| Formula | Functional | GB segregation free energy [eV] | Most negative segregation energy [eV] | Misfit volume ΔV [Å3] |
|---|---|---|---|---|
| Al(Cu) alloy at 700 K | DFT-r2SCAN | -0.311 | -0.585 | -5.44 |
| Sr in Al at 750 K | DFT-r2SCAN | -1.58 | -2.55 | 25.8 |
| Ca in Cu at 400 K | DFT-r2SCAN | -1.38 | -1.51 | 14.2 |
| Cu(Re) alloy at 800 K | DFT-r2SCAN | -0.271 | -0.362 | 4.50 |
| Al(Ca) alloy at 750 K | DFT-r2SCAN | -1.07 | -1.44 | 17.4 |
| Bi in Ag at 450 K | DFT-r2SCAN | -0.388 | -0.623 | 12.8 |
| Pd in Ag at 600 K | DFT-r2SCAN | -0.020 | -0.025 | -3.04 |
| Mg in Ag at 600 K | DFT-r2SCAN | -0.066 | -0.066 | 0.629 |
| K in Cu at 650 K | DFT-r2SCAN | -1.81 | -1.99 | 16.7 |
| Cu(I) alloy at 900 K | DFT-r2SCAN | -1.21 | -1.49 | 16.4 |
| Cu(Bi) alloy at 600 K | DFT-r2SCAN | -1.04 | -1.52 | 16.3 |
| Al(Zn) alloy at 600 K | DFT-r2SCAN | -0.160 | -0.212 | -1.00 |
| Ni(F) alloy at 600 K | DFT-r2SCAN | -1.42 | -1.42 | 3.30 |
| Cu(Ag) alloy at 900 K | DFT-r2SCAN | -0.344 | -0.613 | 6.21 |
| Al(In) alloy at 600 K | DFT-r2SCAN | -0.479 | -0.772 | 9.99 |
| Cd in Al at 400 K | DFT-r2SCAN | -0.378 | -0.544 | 7.15 |
| Al(Au) alloy at 400 K | DFT-r2SCAN | -0.470 | -0.527 | 0.616 |
| As in Al at 400 K | DFT-r2SCAN | -0.514 | -0.600 | 3.06 |
| Cu(Te) alloy at 600 K | DFT-r2SCAN | -0.972 | -1.24 | 13.4 |
| Ni(I) alloy at 600 K | DFT-r2SCAN | -1.19 | -1.37 | 10.6 |
| Pd in Ni at 700 K | DFT-r2SCAN | -0.388 | -0.669 | 5.12 |
| Cu(Tc) alloy at 450 K | DFT-r2SCAN | -0.302 | -0.410 | 4.33 |
| Cu(P) alloy at 400 K | DFT-r2SCAN | -0.913 | -1.05 | 1.30 |
| K in Al at 400 K | DFT-r2SCAN | -1.83 | -2.53 | 22.2 |
| Cu(Si) alloy at 600 K | DFT-r2SCAN | -0.415 | -0.515 | 0.768 |
| Cu(Os) alloy at 400 K | DFT-r2SCAN | -0.171 | -0.255 | 3.76 |
| Cu(Ta) alloy at 900 K | DFT-r2SCAN | -0.539 | -0.716 | 7.86 |
| Cu(Zn) alloy at 650 K | DFT-r2SCAN | -0.135 | -0.183 | 1.91 |
| Ni(Ir) alloy at 600 K | DFT-r2SCAN | -0.203 | -0.434 | 4.86 |
| Ba in Cu at 800 K | DFT-r2SCAN | -2.24 | -2.83 | 25.4 |
| S in Al at 900 K | DFT-r2SCAN | -1.02 | -1.35 | 6.94 |
| Ni(C) alloy at 650 K | DFT-r2SCAN | -0.683 | -0.882 | 7.17 |